DFT results

DFT (r2SCAN) run on InGaZnO₄ in a low-density amorphous state at 4.75 g/cm³, In atom (neighbours O at 2.05, 2.12, 2.14 and 2.26 Å; H at 1.85 Å; nearest metal Zn at 3.09 Å; 1.85 Å from the defect) at an O vacancy holding one H (charge -1; as H on metal; the missing O was bonded to 2 In and 1 Ga; nearest metals Ga at 1.9 Å, In at 2.0 Å, In at 2.2 Å, Zn at 3.3 Å and Zn at 3.4 Å) (remark: not checked against measurements; a learned potential made the glass; the structure isn't a minimum in HSE06; metals trap two of the electrons, and in HSE06 such forms are almost never as stable as charge +1; without the cell's charged background, about 0.2 eV higher per unit of positive charge; with the core hole its sign may differ) finished: In 1s XPS binding energy shift (initial-state approximation) referenced to the mean of all In sites in the defect-free film = 0.46 eV, In 1s binding energy shift without final-state effects, relative to the same atom in the absence of the defect = 0.51 eV